DFT results

Compound, Space group, Theory, Remark, Result
AgPaTe3, Cmcm, r2SCAN+rVV10, -, average volume per atom 29.1 Å3/atom
HgCrO4 (mercuric chromate), Cmcm, r2SCAN+rVV10, -, magnetic moment per atom 0.00 Bohr magnetons per atom
"SnS with 10% SnSe, doped with 10^18.55 cm⁻³ K, grown at 400 °C with anion share 1 and 10^−1.5 bar of hydrogen, annealed at 400 °C", -, r2SCAN, "hydrogen from H2 or its compound with the anion, whichever gives it the lower chemical potential", log₁₀ of the hole density in cm⁻³ 19.79; common logarithm of the solubility per cubic centimeter 18.69; dopant supersaturation -0.0193 eV
Ba2Ca(O2)3, C2/m, r2SCAN+rVV10, -, ρ 5.12 g cm⁻³; energy above the convex hull of competing phases 55 meV atom⁻¹; atomisation energy per atom 4.77 eV per atom
"cadmium-doped InAs containing 47 mol% GaAs, with a dopant concentration of 10^18.45 cm⁻³, after growth in 10^−1 bar of hydrogen at 600 °C and anion share 0.2 followed by annealing at 400 °C", -, HSE (33% exact exchange) defect energies in mass action, -, log₁₀ of the hole density in cm⁻³ 18.32; log10 of the compensating charge concentration in cm⁻³ 15.09; dopant supersaturation 0.135 eV
Ba3NiCu2, Cmcm, DFT (r2SCAN), -, average volume per atom 33.4 Å3/atom
alpha-silver gallium oxide, R-3m, r2SCAN+rVV10, -, formation energy per atom -1.47 eV per atom
Cu4TiTe4, P-43m, r2SCAN+rVV10, -, formation energy per atom -0.32 eV per atom